Computed values

When Ba6TiO8 [Fm-3m] is calculated with DFT (PBEsol), the bulk elastic modulus is 85 GPa.
When Y2Zn17 [R-3m] (+1.2% biaxial strain in the (0001) plane) is calculated with r2SCAN meta-GGA, the reflectance at 589 nm is 61.22 %, the RI at 589 nm is 4.038, the extinction coefficient at 589 nm is 4.033, the RI at 193 nm is 0.466 and the extinction coefficient at 193 nm is 2.147.
We ran DFT-LDA on BaLiPt [P4/nmm, tetragonal] and found that its V/N is 22.9 A^3/atom.
We ran PET-OMat-S (machine-learned potential) on normal spinel Mg2SnO4 [Fd-3m] and found that its V/N is 11.6 A^3/atom.